DFT results

## InLiO (P4/mmm), (001) in-plane biaxial strain of +1%
PBEsol results
remark: without LO-TO splitting
top optical phonon: 365 cm⁻¹

## Al3Ga3N4Sb2 (P3m1), lattice fixed to that of In3Al3N4Sb2
rev-vdW-DF2 results
mean distance to the nearest neighbour: 2.173 Å
mean distance from the Ga site to its first shell of neighbours: 2.678 Å